DFT results

## gaseous [BEt3]2
PBE0-D3(BJ) results
dipole moment μ: 0.01 D
energy of the highest-lying occupied molecular orbital: -7.90 eV
calculated energy difference between the LUMO and the HOMO: 7.64 eV
zero-point vibrational energy: 1049.4 kJ mol⁻¹
S°_298: 641 J/(mol K)
wavenumber of the strongest IR-active mode in the harmonic approximation: 3110 1/cm

## isolated system of one neutral hydrogen atom and one neutral krypton atom, lowest electronic state found, positive if the Kr end is positive
scalar-relativistic r2SCAN results
μ(R = 0.6 Å): 2.77 D
μ(R = 0.7 Å): 2.85 D
μ(R = 0.8 Å): 2.72 D
μ(R = 0.9 Å): 2.23 D
μ(R = 1 Å): 1.37 D
μ(R = 1.1 Å): 1.23 D

## gaseous AlC5ClH12O, the monomer of Al2(OtBu)2(Me)2Cl2, from the crystal with space group P21/c, 2 formula units per primitive cell, hypothetical packing copied from the Ga analogue
rev-vdW-DF2 results
permanent dipole moment: 1.27 D

## gaseous Zr(C5Me5)(BH4)3, from the crystal with space group P-1, 2 formula units per primitive cell
rev-vdW-DF2 results
permanent dipole moment: 5.56 D
mean Zr–C bond distance: 2.527 Å
mean Zr–B bond distance: 2.357 Å

## isolated system of one neutral zirconium atom and one neutral tellurium atom, lowest electronic state found, positive if the Te end is positive
scalar-relativistic r2SCAN results
μ(R = 1.4 Å): 1.37 D
μ(R = 1.5 Å): -0.15 D
μ(R = 1.6 Å): -0.92 D
μ(R = 1.8 Å): -2.74 D
μ(R = 2 Å): -3.73 D
μ(R = 2.2 Å): -4.48 D

## gaseous Ga(NMe2), name: (dimethylamido)gallium
ωB97M-V without VV10//ωB97X-D3(BJ) results
permanent dipole moment: 0.54 D

## isolated system of one neutral fluorine atom and one neutral hafnium atom, lowest electronic state found, positive if the Hf end is positive
scalar-relativistic r2SCAN results
μ(R = 0.2 Å): -1.06 D
μ(R = 0.25 Å): -1.68 D
μ(R = 0.3 Å): -2.34 D
μ(R = 0.35 Å): -0.33 D
μ(R = 0.4 Å): 0.19 D
μ(R = 0.45 Å): 1.34 D

## isolated system of one neutral hydrogen atom and one neutral mercury atom, lowest electronic state found, positive if the Hg end is positive
scalar-relativistic r2SCAN results
μ(R = 0.07 Å): -0.18 D
μ(R = 0.1 Å): -0.17 D
μ(R = 0.125 Å): -0.17 D
μ(R = 0.15 Å): -0.18 D
μ(R = 0.2 Å): -0.21 D
μ(R = 0.25 Å): -0.26 D

## gaseous AsH2(OMe), name: methoxyarsine
ωB97M-V without VV10//ωB97X-D3(BJ) results
permanent dipole moment: 1.33 D

## an isolated pair of neutral Ne and Lu atoms, lowest electronic state found, positive if the Lu end is positive
scalar-relativistic r2SCAN results
μ(R = 2 Å): -2.26 D
μ(R = 2.2 Å): -2.22 D
μ(R = 2.4 Å): -1.46 D
μ(R = 2.6 Å): -1.11 D
μ(R = 2.8 Å): -0.83 D
μ(R = 3 Å): -0.60 D

## isolated system of one neutral oxygen atom and one neutral xenon atom, lowest electronic state found, positive if the Xe end is positive
scalar-relativistic r2SCAN results
μ(R = 0.5 Å): 2.99 D
μ(R = 0.6 Å): 0.92 D
μ(R = 0.7 Å): -4.64 D
μ(R = 0.8 Å): -3.25 D
μ(R = 0.9 Å): -2.19 D
μ(R = 1 Å): -1.31 D

## gaseous Nb(iPr)F4
PBE0-D3(BJ) results
dipole moment μ: 2.42 D
energy of the highest-lying occupied molecular orbital: -8.11 eV
calculated energy difference between the LUMO and the HOMO: 5.40 eV
zero-point vibrational energy: 267.3 kJ mol⁻¹
S°_298: 438 J/(mol K)
wavenumber of the strongest IR-active mode in the harmonic approximation: 678 1/cm